DFT results

crystal, theory, remark, log10(k_des/s⁻¹) at 200 °C, log10(k_des/s⁻¹) at 300 °C, log10(k_des/s⁻¹) at 400 °C
N2H4 adsorbed on Ir(111), detailed balance with unit sticking on rev-vdW-DF2, this method missed its lab check on binding energies, -0.2, 2.8, 4.9
(CH3)3CNH2/Cu(111) adsorption system, detailed balance with unit sticking on rev-vdW-DF2, this method missed its lab check on binding energies, 8.1, 9.6, 10.6
cyclic C(CO)CHCHCHCH adsorbed on the Rh(211) surface, detailed balance with unit sticking on r2SCAN+rVV10//rev-vdW-DF2, the same calculation in rev-vdW-DF2 missed its lab check on binding energies; the slab's lower magnetic state isn't used, -26.1, -18.2, -12.7
CH3CH(CH3)CH3(ads) on Al3Ta(110) with Al termination, detailed balance with unit sticking on r2SCAN+rVV10//rev-vdW-DF2, the same calculation in rev-vdW-DF2 missed its lab check on binding energies, 12.0, 12.4, 12.7
C6H6 on Al-terminated γ-TiAl(110), detailed balance with unit sticking on rev-vdW-DF2, this method missed its lab check on binding energies, 10.5, 11.2, 11.6
"CH3NH2/MoSi2(10-11) (hexagonal phase, Si termination)", detailed balance with unit sticking on RPBE//rev-vdW-DF2, the same calculation in rev-vdW-DF2 missed its lab check on binding energies, 11.3, 12.2, 12.9
SiH3F adsorbed on Si-terminated tetragonal WSi2(112), detailed balance with unit sticking on r2SCAN+rVV10//rev-vdW-DF2, the same calculation in rev-vdW-DF2 missed its lab check on binding energies, 12.1, 12.4, 12.7
SiH3I adsorbed on Si-terminated NbSi2(10-12), detailed balance with unit sticking on r2SCAN+rVV10//rev-vdW-DF2, "the same calculation in rev-vdW-DF2 missed its lab check on binding energies; some starts fell apart, so it may be short-lived", 10.6, 11.4, 11.9
Al(C2H5)2Cp adsorbed on Al-terminated Al3Ti(110), detailed balance with unit sticking on r2SCAN+rVV10//rev-vdW-DF2, the same calculation in rev-vdW-DF2 missed its lab check on binding energies, 7.2, 9.1, 10.5
HF adsorbate on the Al/Rh-terminated RhAl(110) facet, detailed balance with unit sticking on RPBE//rev-vdW-DF2, the same calculation in rev-vdW-DF2 missed its lab check on binding energies, 12.9, 12.9, 13.0
BH2OC(CH3)(CHC(CH3)(O))(ads) on Ru(10-11), detailed balance with unit sticking on RPBE//rev-vdW-DF2, "the same calculation in rev-vdW-DF2 missed its lab check on binding energies; some starts fell apart, so it may be short-lived", 8.9, 10.7, 11.9
CH3CHCH2 adsorbed on N-terminated ε-TaN(10-11), detailed balance with unit sticking on rev-vdW-DF2, this method missed its lab check on binding energies, -3.7, 0.1, 2.7
N2/Mo(111) adsorption system, detailed balance with unit sticking on r2SCAN+rVV10//rev-vdW-DF2, the same calculation in rev-vdW-DF2 missed its lab check on binding energies, 0.1, 2.9, 4.9
C2H2 adsorbate on the Co/Si-terminated CoSi(100) facet, detailed balance with unit sticking on optB88-vdW//rev-vdW-DF2, the same calculation in rev-vdW-DF2 missed its lab check on binding energies, -2.7, 0.8, 3.2
CH3 on β-Mo2N(001) with both Mo and N atoms in the terminating layer, detailed balance with unit sticking on optB88-vdW//rev-vdW-DF2, the same calculation in rev-vdW-DF2 missed its lab check on binding energies, -6.4, -2.4, 0.3
C2H4 adsorbed on Al/Sc-terminated Al3Sc(111), detailed balance with unit sticking on rev-vdW-DF2, this method missed its lab check on binding energies, 6.5, 8.3, 9.5
NH3/Pt(111) adsorption system, detailed balance with unit sticking on r2SCAN+rVV10//rev-vdW-DF2, the same calculation in rev-vdW-DF2 missed its lab check on binding energies, 2.0, 4.3, 5.8
adsorbed SiF2 on the Si-terminated (011) surface of MnP-type RhSi (axis convention b < a < c), detailed balance with unit sticking on RPBE//rev-vdW-DF2, the same calculation in rev-vdW-DF2 missed its lab check on binding energies, -2.7, 0.7, 3.0
"Br/TiSi(210) (adatom, Si-terminated surface, b < c < a)", detailed balance with unit sticking on optB88-vdW//rev-vdW-DF2, the same calculation in rev-vdW-DF2 missed its lab check on binding energies, -20.6, -14.6, -10.4
AlH(CH3)Cl(ads) on RuAl(100) with Al termination, detailed balance with unit sticking on optB88-vdW//rev-vdW-DF2, the same calculation in rev-vdW-DF2 missed its lab check on binding energies, -5.5, -1.4, 1.4
CH3CH2CH2CH3/W(110) adsorption system, detailed balance with unit sticking on rev-vdW-DF2, this method missed its lab check on binding energies, 10.8, 11.6, 12.2
"C2H4 adsorbate on PtSi(011) with Si termination, indexed with axes b < a < c", detailed balance with unit sticking on rev-vdW-DF2, this method missed its lab check on binding energies, -1.3, 1.9, 4.1
SiI2 on the Si-terminated C49-TiSi2(021) surface (a < c < b), detailed balance with unit sticking on rev-vdW-DF2, "this method missed its lab check on binding energies; an adsorbate has partly split; some starts fell apart, so it may be short-lived", -7.1, -2.9, 0.0
CH3NCH2 adsorbed on Al-terminated θ-CuAl2(001), detailed balance with unit sticking on RPBE//rev-vdW-DF2, the same calculation in rev-vdW-DF2 missed its lab check on binding energies, 2.1, 4.8, 6.7
AlHI2 adsorbate on the Al/Co-terminated CoAl(110) facet, detailed balance with unit sticking on r2SCAN+rVV10//rev-vdW-DF2, "the same calculation in rev-vdW-DF2 missed its lab check on binding energies; an adsorbate has partly split; some starts fell apart, so it may be short-lived; the slab's lower magnetic state isn't used", -22.7, -15.8, -10.9
SiI2 adsorbate on the Co/Si-terminated CoSi2(110) facet, detailed balance with unit sticking on RPBE//rev-vdW-DF2, the same calculation in rev-vdW-DF2 missed its lab check on binding energies; an adsorbate has partly split, 0.3, 3.2, 5.2
CH3CCH/Ni(111) adsorption system, detailed balance with unit sticking on r2SCAN+rVV10//rev-vdW-DF2, the same calculation in rev-vdW-DF2 missed its lab check on binding energies, -12.8, -7.6, -3.9
Si2Cl6 adsorbed on Ni/Si-terminated NiSi(111), detailed balance with unit sticking on rev-vdW-DF2, this method missed its lab check on binding energies, 11.8, 12.6, 13.2
CH2NH adsorbed on Si-terminated TaSi2(10-12), detailed balance with unit sticking on RPBE//rev-vdW-DF2, the same calculation in rev-vdW-DF2 missed its lab check on binding energies; the surface itself rearranges, 6.1, 8.2, 9.6
Al(C2H5)2Cl adsorbate on the Al/Ir-terminated IrAl(110) facet, detailed balance with unit sticking on RPBE//rev-vdW-DF2, the same calculation in rev-vdW-DF2 missed its lab check on binding energies, 11.6, 12.8, 13.7
atomic I adsorbed on Si-terminated Mo3Si(110), detailed balance with unit sticking on RPBE//rev-vdW-DF2, the same calculation in rev-vdW-DF2 missed its lab check on binding energies, -7.3, -3.6, -1.0
MoI3(ads) on Mo5Si3(110) with Si termination, detailed balance with unit sticking on optB88-vdW//rev-vdW-DF2, the same calculation in rev-vdW-DF2 missed its lab check on binding energies, -40.2, -29.9, -22.6